When the band of the bend of CH bonded to two C and Hf (mixed with the C-C stretch of CH bonded to two C and Hf; the 3rd highest in wavenumber of 5 such; 8 modes per cell) at the reacting site after the step O-Hf(C5H5)2Cl* + H2O → O-Hf(C5H5)2(OH)* + HCl (earlier: HfCp2Cl2 binds at O-H and loses Cl as HCl) on α-cristobalite SiO2(101) with 4.9 single silanols per nm² (1.6 nm² cell) is calculated with rev-vdW-DF2 (remark: such values missed their lab check in r2SCAN+rVV10; the product may have lower forms), the intensity-weighted mean harmonic frequency is 1046 1/cm.